r2SCAN+rVV10 predicts that RuAgS3 (Pca21, #29) has an enthalpy of formation of -0.38 eV/atom. DFT (r2SCAN) gives Ru2SnFe2Mg2O12 (C2/m, #12) an enthalpy of formation of -1.61 eV/atom.